According to r2SCAN+rVV10, RbKHg2As2 (P-3m1) (at T = 300 K) has a median speed of heat-carrying phonons along the highest-κ direction of 1.4 km/s and a median relaxation time of heat-carrying phonons along the highest-κ direction of 7.9 ps.
At the HSE06 + SOC level, positive charge carriers (holes) in β-LiAsSe2 shows a maximum power factor divided by relaxation time at 300 K of 15 ×10¹⁰ W/(m K² s), a maximum power factor divided by relaxation time at 600 K of 33 ×10¹⁰ W/(m K² s) and a maximum power factor divided by relaxation time at 900 K of 47 ×10¹⁰ W/(m K² s).
At the r2SCAN level, epsilon-NiIn (at T = 600 K) (remark: metallic, and in good metals electrons carry most of the heat; by r2SCAN, their part is 89 W/(m K) at 300 K; the lattice part leaves out scattering by electrons, so may be too high) shows a κph of 2.7 W/m·K, an isotopically pure κph of 2.7 W/m·K, a lattice thermal conductivity including grain-boundary scattering (100 nm grains) of 2.3 W/m·K, a lattice component of thermal diffusivity of 1.1 mm²/s, a volumetric specific heat at constant volume of 2.40 MJ/(m³ K) and a heat-capacity-weighted relative anharmonic linewidth (% of phonon frequency) of 3.0.
According to HSE06 + SOC, electrons in Bi2O2Te (I4/mmm) has a Seebeck coefficient S at T = 300 K and doping concentration 1e+18 cm⁻³ of -19 uV/K, a Seebeck coefficient S at T = 300 K and doping concentration 1e+19 cm⁻³ of -108 uV/K and a Seebeck coefficient S at T = 300 K and doping concentration 1e+20 cm⁻³ of -63 uV/K.
According to r2SCAN, Ba2(TeO2)(TeO3) (Pm) has a largest component of the Pockels tensor of 1.53 pm/V, a maximum electro-optic figure of merit n³r of 11.5 pm/V and a largest electro-optic n³r normalised to the permittivity along the field of 1.17 pm/V.
At the r2SCAN + SOC level, negative charge carriers (e⁻) in La2Cu2O2SeS (P4mm) shows a Seebeck coefficient S at T = 600 K and doping concentration 1e+18 cm⁻³ of -560 uV/K, a Seebeck coefficient S at T = 600 K and doping concentration 1e+19 cm⁻³ of -363 uV/K, a Seebeck coefficient S at T = 600 K and doping concentration 1e+20 cm⁻³ of -173 uV/K and a Seebeck coefficient S at T = 600 K and doping concentration 1e+21 cm⁻³ of -64 uV/K.
At the HSE06 + SOC level, negative charge carriers (e⁻) in RbPt2Se3 (R-3m) shows a Seebeck coefficient S at T = 900 K and doping concentration 1e+18 cm⁻³ of -625 uV/K, a Seebeck coefficient S at T = 900 K and doping concentration 1e+19 cm⁻³ of -427 uV/K, a Seebeck coefficient S at T = 900 K and doping concentration 1e+20 cm⁻³ of -236 uV/K and a Seebeck coefficient S at T = 900 K and doping concentration 1e+21 cm⁻³ of -79 uV/K.
At the r2SCAN level, BaSrSi (Pnma) (at T = 300 K) shows a κ_lat (a axis) of 1.1 W/m·K, a lattice contribution to the b-axis thermal conductivity of 1.3 W/m·K and a κL along c of 1.3 W/m·K.
At the PBEsol + SOC level, ZrIrSi (Pnma) shows an energy below which phonons contribute half of the electrical resistivity at 77 K of 14 meV.
At the HSE06 + SOC level, negative charge carriers (e⁻) in lithium hexafluorosilicate (P321) shows a Seebeck coefficient S at T = 600 K and doping concentration 1e+18 cm⁻³ of -530 uV/K, a Seebeck coefficient S at T = 600 K and doping concentration 1e+19 cm⁻³ of -334 uV/K and a Seebeck coefficient S at T = 600 K and doping concentration 1e+20 cm⁻³ of -153 uV/K.
At the r2SCAN + SOC level, positive charge carriers (holes) in benitoite-type BaSi4O9 shows a maximum power factor divided by relaxation time at 300 K of 13 ×10¹⁰ W/(m K² s), a maximum power factor divided by relaxation time at 600 K of 29 ×10¹⁰ W/(m K² s) and a maximum power factor divided by relaxation time at 900 K of 37 ×10¹⁰ W/(m K² s).
According to HSE06, Ca2CuNSe (P4/mmm) has a high-frequency dielectric constant ε∞ of 6.49, a refractive index of 2.55, an optical birefringence of 0.067, a sub-gap reflectivity R of 0.190 and an αe of 14.1 Å³ per formula unit.
According to r2SCAN, V6C5 (P3_112) has an rms vibrational amplitude of vanadium along a single axis at T = 298 K of 0.050 Å and an rms vibrational amplitude of carbon along a single axis at T = 298 K of 0.057 Å.
According to r2SCAN, the In 3d XPS peak of Pd2In3 (P-3m1) (reference: indium, in space group 139) has an EB referred to the Fermi level of 443.97 eV, a core-level shift of 0.07 eV, a ΔBE (initial-state contribution) of -0.02 eV and a final-state relaxation component of ΔBE of 0.09 eV.
At the r2SCAN+rVV10 level, BaGdCuSe3 (Cmcm) (remark: without LO-TO splitting) shows a highest Γ-point phonon frequency of 195 1/cm.
According to r2SCAN, CaY2O4 (Cmcm) (at T = 300 K) has a κph of 5.3 W/m·K, an isotopically pure κph of 5.3 W/m·K, a lattice thermal conductivity including grain-boundary scattering (100 nm grains) of 4.2 W/m·K, a lattice component of thermal diffusivity of 2.2 mm²/s, a volumetric specific heat at constant volume of 2.43 MJ/(m³ K) and a heat-capacity-weighted relative anharmonic linewidth (% of phonon frequency) of 2.9.